DFT results

Calculations on a ZrMoMn(101) slab [No. 63] with DFT-r2SCAN yield a work function of 3.8 eV.
Calculations on a HfPd3(211) slab [No. 221] with DFT-r2SCAN yield a work function of 4.4 eV.
Calculations on the (021) surface of Pd5B [P21/c] with RPBE yield a work function of 4.4 eV.
With DFT-PBEsol, we obtain for a Ti4Nb3Mo2(-211) slab [No. 2] a work function of 4.5 eV.
Calculations on the (110) surface of LiNi2Sn [Fm-3m] (no spin) with DFT-r2SCAN yield a work function of 4.2 eV.
With DFT-PBEsol, we obtain for a Ba3Ti2O6(001) slab [No. 139] a work function of 1.7 eV.
With DFT-r2SCAN, we obtain for a La4Ge3Sb(111) slab [No. 65] a work function of 2.8 eV.
Calculations on a TbDy2Pd(010) slab [No. 62] with DFT-r2SCAN yield a work function of 2.9 eV.
Calculations on a VCr(110) slab [No. 221] (ISPIN = 1) with DFT-PBEsol yield a work function of 4.9 eV.
With DFT-r2SCAN, we obtain for an Er2CuGa(102) slab [No. 123] a work function of 3.6 eV.
With DFT-r2SCAN, we obtain for a CuAl7Ti8N16(031) slab [No. 2] a work function of 2.9 eV.
Calculations on a XA-type Fe2CoSi(110) slab with DFT-r2SCAN yield a work function of 4.8 eV.